Simulation summary

formula & symmetry & theory & result \\
\hline
Ba1 La3 Pd1 & Pm-3m & PET-OMat-S (machine-learned potential) & Voigt–Reuss–Hill shear modulus 10.72 GPa; Young's modulus E in the Hill approximation 28.88 GPa; C$_{11}$ 48.15 GPa; C$_{12}$ 23.12 GPa; C$_{44}$ 9.67 GPa; Poisson's ratio (Hill) 0.347 \\
ordered Si$_{0.25}$Ge$_{0.75}$O$_2$ & C2 & PET-OMAD-S (machine-learned potential) & Voigt–Reuss–Hill shear modulus 26.69 GPa; Young's modulus E in the Hill approximation 53.73 GPa; maximum zone-centre vibrational frequency of the computational cell 1034 1/cm; energy relative to the composition-weighted average of SiO$_2$ and GeO$_2$ in their P41212 forms 6.921 meV per atom; Poisson's ratio (Hill) 0.006; longitudinal sound speed in the polycrystalline material 3.904 km s⁻¹ \\